DFT results

Within B2GP-PLYP-D3(BJ)//ωB97X-D3(BJ), the process e⁻ + ZrO(OH) → ZrO⁻ + OH (DEA, gas phase) (remark: not checked against measurements) is found to have a thermochemical threshold energy at 0 K of 4.09 eV.